Calculated properties

At the r2SCAN+rVV10 with HSE06 band edges level, the v_{Cl} defect in β-thorium tetrachloride (remark: further charges may be stable) shows a transition level above valence band (+1/0) of 4.09 eV and a transition level below conduction band (+1/0) of 1.23 eV.
At the r2SCAN+rVV10 level, a small hole polaron in potassium sodium telluride (KNaTe) in No. 62 shows a trapping energy of 0.07 eV, a level above valence band of 0.47 eV and a distortion energy of 0.40 eV.
According to DFT-HSE06, the Li_{Si} defect in 4H-silicon carbide in No. 186 (site 2a: 0 0 0) has a transition level above valence band (+1/0) of 0.28 eV, a transition level below conduction band (+1/0) of 2.87 eV, a transition level above valence band (0/-1) of 1.13 eV, a transition level below conduction band (0/-1) of 2.01 eV, a transition level above valence band (-1/-2) of 1.56 eV and a transition level below conduction band (-1/-2) of 1.59 eV.
At the DFT-HSE06 level, the (113) surface of rorisite (calcium fluorochloride) in No. 129 (top layer Cl, then Ca, from the bulk band edges) shows an electron affinity of 0.70 eV.
At the DFT-r2SCAN level, the (0001) surface of omega-zirconium in No. 191 (top layer half a plane of Zr, then 2 Zr) shows a tensile surface stress averaged over directions of 1.0 N/m.
At the r2SCAN+rVV10 level, SbPO4 in P21/m shows a nearest neighbours (P–O) of 1.52 Å and a nearest neighbours (Sb–O) of 2.00 Å.
According to r2SCAN+rVV10 with HSE06 band edges, O on Bi's site in Sr2MgBiSb in Cmc21 (in the growth that favours it most) has a formation energy with Fermi level at valence band top (charge +1) of 1.61 eV, a formation energy with Fermi level at valence band top (charge 0) of 2.40 eV, a formation energy with Fermi level at valence band top (charge -1) of 3.57 eV, a formation energy with Fermi level at valence band top (charge -2) of 4.83 eV and a formation energy with Fermi level at valence band top (charge -3) of 6.51 eV.
At the r2SCAN+rVV10 level, a disordered solid solution of (BixAs1−x)2S3 (x = 0.75) in No. 62 shows a mixing energy of 0.6 meV/atom, an interaction parameter of 0.008 eV per shared site, a density of 6.02 g/cm³ and a volume above Vegard's law of 1.5 %.
According to RPA+ on HSE06's orbitals, the neutral v_{O} defect (on the site with bonds of Hf 2.12, Hf 2.14, Hf 2.23, Hf 2.24 Å) in hafnia (polar orthorhombic, net charge 0) (remark: this method missed its lab check) has a formation energy (against half a free O2 molecule) of 6.73 eV.
At the DFT-HSE06 level, the (12-1) surface of La3WO7 in P21/m (ending in half a plane of O over O and O, from the bulk band edges) shows an ionization energy of 3.53 eV.
At the DFT-r2SCAN level, the neutral v_{Mn} defect in manganese cobalt germanide (Mn2CoGe) in No. 44 (Mn-rich growth, Wyckoff site 2b at x = 0, y = 0.5, z = 0.25) shows a formation energy of 0.71 eV.
At the r2SCAN+rVV10 level, the (103) surface of silver indium aluminum selenide (Ag3InAl2Se6) in No. 82 (top layer 2 Se, then Se and 3 Al, from the bulk band edges) shows an ionization energy of 5.96 eV.
At the DFT-HSE06 level, the Te_{Hg} defect in cinnabar-type mercury telluride shows a transition level above valence band (0/-2) of 0.73 eV and a transition level below conduction band (0/-2) of 0.22 eV.
According to r2SCAN+rVV10, PuH2Br in No. 166 has a magnetic moment of 0.00 μB per atom.
At the DFT-HSE06 level, the (110) surface of zinc beryllium sulfide (Zn3BeS4) in No. 121 (top layer S, then 2 Zn, from the bulk band edges) shows an electron affinity of 2.77 eV.
At the DFT-r2SCAN level, the (110) surface of platinum aluminum silicide (PtAlSi) in No. 216 (top layer PtAlSi, then PtAlSi) shows an outer atoms move out from slab middle (Pt) of -0.10 Å, an outer atoms move out from slab middle (Al) of -0.07 Å and an outer atoms move out from slab middle (Si) of -0.08 Å.